Calculated properties

Pb4S3 [R-3m] | HSE | mean density of states in a window of roughly ±0.2 eV centred on EF: 0.299 states/eV per atom
Ca2PtPdPb4 [Amm2] | vdW-DF-C09 | mean density of states in a window of roughly ±0.2 eV centred on EF: 0.406 states/eV per atom
TaPd [P4/nmm], under uniaxial strain of -2% in the [100] direction | LDA | mean density of states in a window of roughly ±0.2 eV centred on EF: 0.581 states/eV per atom | average vF: 4.350 10⁵ m/s | elastic strain energy: 2.236 meV/atom | σ_uniaxial (tensile > 0): -2.019 GPa
Pd3Zn2In [P4/mmm], under uniaxial strain of -3.6% in the [100] direction | HSE | mean density of states in a window of roughly ±0.2 eV centred on EF: 0.209 states/eV per atom
Zr2RuSi2 [Immm] | GGA-PBEsol | mean density of states in a window of roughly ±0.2 eV centred on EF: 0.563 states/eV per atom
Pd2In3 [P-3m1], -3% biaxial strain in the (10-10) plane | r²SCAN | mean density of states in a window of roughly ±0.2 eV centred on EF: 0.269 states/eV per atom | average of the two in-plane principal stresses (tension taken as positive): -5.723 GPa
Cu2AgIn4 [R-3m] | BEEF-vdW | mean density of states in a window of roughly ±0.2 eV centred on EF: 0.404 states/eV per atom
Cr3Si-type Mo3Pt | GGA-PBEsol | mean density of states in a window of roughly ±0.2 eV centred on EF: 1.025 states/eV per atom
Zr3SiAs [Cmcm] | GGA-PBEsol | mean density of states in a window of roughly ±0.2 eV centred on EF: 0.726 states/eV per atom | Hill shear modulus: 42.74 GPa | modulus of elasticity (Hill average): 114.9 GPa | Poisson's ratio (Voigt–Reuss–Hill average): 0.344 | longitudinal wave velocity of the polycrystalline aggregate: 5.402 km/s | transverse acoustic velocity vT in polycrystalline form: 2.633 km/s
Sr4Au3Sb [I4/mmm], +2% biaxial strain in the (001) plane, other dimensions held | BLYP | mean density of states in a window of roughly ±0.2 eV centred on EF: 0.591 states/eV per atom
Mg3Rh4Ga [P4/mmm] | r²SCAN (remark: doubtful) | mean density of states in a window of roughly ±0.2 eV centred on EF: 0.385 states/eV per atom
gadolinium(III) hydride [P6_3/mmc], biaxially strained by +2% in the (0001) plane, cell otherwise fixed | r²SCAN | mean density of states in a window of roughly ±0.2 eV centred on EF: 0.020 states/eV per atom | largest single-site spin moment (m_max): 6.773 Bohr magnetons | elastic strain energy: 5.451 meV/atom | average of the two in-plane principal stresses (tension taken as positive): 4.598 GPa
Ir3Pt2Al5 [P4/mmm], biaxially strained by +2% in the (001) plane, cell otherwise fixed | HSE | mean density of states in a window of roughly ±0.2 eV centred on EF: 0.179 states/eV per atom
monoclinic Pt3Si, -0.75% equibiaxial strain in (001) | HSE | mean density of states in a window of roughly ±0.2 eV centred on EF: 0.138 states/eV per atom
Ni3PdInBi [P-6m2] | r²SCAN | mean density of states in a window of roughly ±0.2 eV centred on EF: 0.719 states/eV per atom
TiCoAl [P-62m] | WC | mean density of states in a window of roughly ±0.2 eV centred on EF: 0.502 states/eV per atom | spin polarization ratio near the Fermi energy: 12.87 % | largest single-site spin moment (m_max): 0.158 Bohr magnetons